Crystal & System & Theory & Remark & Overall reaction energy per atom removed [eV] \\
\hline
clean (10-10) facet of wurtzite-structure ZnO & reaction Zn* + 2 Hhfac(g) → Zn vacancy holding 2 H + Zn(hfac)2(g) at a top Zn atom (originally bonded to 3 O), periodic surface cell, 1.34 nm² in area & rev-vdW-DF2//r2SCAN+rVV10 & r2SCAN+rVV10 missed its lab check on which materials etch; a structure isn't fully relaxed & -1.02 \\
CoCl2 (10-14) & reaction Co* + 2 Cl* + HCOOH(g) → Co vacancy + CoCl(HCOO)(g) + HCl(g) at a top Co atom (originally bonded to 5 Cl), periodic surface cell, 1.49 nm² in area & ωB97M-V//r2SCAN+rVV10 & r2SCAN+rVV10 missed its lab check on which materials etch & 3.28 \\